crystal	symmetry	case	functional	μn (directional avg., T = 300 K) [cm²/Vs]	mean μe in the strained plane at 300 K [cm²/Vs]	electron mobility perpendicular to the strained plane at 300 K [cm²/Vs]	one-third of the trace of the hole mobility tensor at 300 K [cm²/Vs]	mean mobility of holes parallel to the strained plane at 300 K [cm²/Vs]	out-of-plane hole mobility at 300 K (normal to the strain plane) [cm²/Vs]
Mg2SeTe	R3m	-2.4% biaxial strain in the (0001) plane	PBEsol on HSE06 bands with spin–orbit coupling	335.8	316.5	374.4	42.47	62.82	1.768